First-principles data

(001)-oriented anatase TiO2/SnO2 superlattice, period: 2 + 1 cation planes, stress: zero, space group: I41/amd; DD-PBE0 on r2SCAN+rVV10 geometries (remark: not checked against measurements); calculated VBM–CBM gap: 3.8 eV
Be-doped polar orthorhombic ZrO2 (Pca2₁) with Be on 3.12% of cation sites and charge-compensating vacancies on 1.56% of O sites, -2% biaxially strained (001) film, disorder represented by a single Zr31BeO63 SQS, concerted polarization flip via Pbcm as the oxygens pass between cations from one side of their plane to the other; HSE06 on r2SCAN+rVV10 geometries; calculated VBM–CBM gap (at the transition state): 4.7 eV
polar orthorhombic (Pca21) Hf0.5Zr0.5O2 with La on 3.12% of the cation sites and F on 1.56% of the anion sites, zero external stress, random alloy modelled by one Zr16Hf15LaO63F SQS; HSE06 on r2SCAN+rVV10 geometries (remark: not checked against measurements); calculated VBM–CBM gap (counting any defect levels): 5.7 eV
La-substituted Pbca Hf0.5Zr0.5O2 (antipolar orthorhombic), La/(all cations) = 12.5%, compensating O vacancy site fraction = 3.12%, epitaxial constraint: polar phase (001), biaxial strain -2%, orientation of lowest energy for this phase, 1 SQS, Hf14Zr14La4O62; HSE06 on r2SCAN+rVV10 geometries (remark: not checked against measurements); calculated VBM–CBM gap (counting any defect levels): 5.4 eV
hexagonal Zn0.67Mg0.33O (layered, basal planes fixed flat) with 8.33% Na cation-site occupancy and a compensating O-site vacancy fraction of 4.17%, zero external stress, random alloy modelled by one Zn28Mg16Na4O46 SQS; HSE06 on r2SCAN+rVV10 geometries (remark: this method missed its lab check); calculated VBM–CBM gap (counting any defect levels): 2.3 eV
rutile TiO2 with 2 W for Ti and 1 Ti vacancy in 16 formula units, lowest arrangement found, stress-free, space group Fmmm; HSE06 on r2SCAN+rVV10 geometries (remark: not checked against measurements); calculated VBM–CBM gap: 3.5 eV
cation-codoped polar orthorhombic ZrO2 containing Ca (6.25% of cation sites) and W (6.25% of cation sites), zero external stress, random alloy modelled by one Zr28Ca2W2O64 SQS; HSE06 on r2SCAN+rVV10 geometries (remark: not checked against measurements); calculated VBM–CBM gap (counting any defect levels): 4.0 eV
Ca-doped polar orthorhombic Hf0.5Zr0.5O2 (Pca2₁) with Ca on 6.25% of cation sites and charge-compensating vacancies on 3.12% of O sites, Hf15Zr15Ca2O62 SQS (one configuration), (001) film strained biaxially by 0%, collective polarization reversal, o-t-o path; HSE06 on r2SCAN+rVV10 geometries; calculated VBM–CBM gap (at the transition state): 5.3 eV
rock salt AlN with Ga on 8.33% of the cation sites and Y on 8.33% of the cation sites, stress-free, one quasi-random Al40Ga4Y4N48 cell; r2SCAN+rVV10 (remark: the same calculation in HSE06 missed its lab check); calculated VBM–CBM gap (counting any defect levels): 3.5 eV
periodic (100) heterostructure of rutile-structured TiO2 and ZrO2, 7/1 cation-layer period, stress-free, P2 symmetry; r2SCAN+rVV10 (remark: not checked against measurements; the rutile cell can't hold a distortion that may lower it); calculated VBM–CBM gap: 2.3 eV
P21/c Hf0.5Zr0.5O2 with 6.25% of the cations replaced by Al and 6.25% by P, zero external stress, random alloy modelled by one Hf14Zr14Al2P2O64 SQS; HSE06 (remark: not checked against measurements; a more distorted form of the stress-free monoclinic phase is lower); calculated VBM–CBM gap (counting any defect levels): 5.5 eV
NbOI2-structured NbOI2 in the monolayer limit, ε = +4% along the M–O chain direction, halogen-bridged axis held fixed, relaxed from a polar initial structure; r2SCAN (remark: not checked against measurements); calculated VBM–CBM gap: 1.5 eV
(Ca, Ti)-codoped w-AlN with Ca on 16.7% and Ti on 16.7% of cation sites, (0001) film, +3% biaxial strain, one Al32Ca8Ti8N48 SQS; LDA (remark: the same calculation in HSE06 missed its lab check); calculated VBM–CBM gap (counting any defect levels): 1.3 eV
non-polar orthorhombic HfO2 (space group Pbcn) co-doped with 12.5 cat.% Sc and 6.25 cat.% W, zero external stress, random alloy modelled by one Hf26Sc4W2O64 SQS; r2SCAN (remark: not checked against measurements); calculated VBM–CBM gap (counting any defect levels): 3.2 eV
In-doped polar orthorhombic ZrO2 (Pca2₁) with In on 6.25% of cation sites and charge-compensating vacancies on 1.56% of O sites, (001) film, -2% biaxial strain, one Zr30In2O63 SQS; LDA (remark: not checked against measurements); calculated VBM–CBM gap (counting any defect levels): 3.4 eV
rock salt ZnO with In on 12.5% of the cation sites and compensating vacancies on 6.25% of the cation sites, stress-free, one quasi-random Zn39In6O48 cell; LDA (remark: the same calculation in HSE06 missed its lab check); calculated VBM–CBM gap (counting any defect levels): 0.9 eV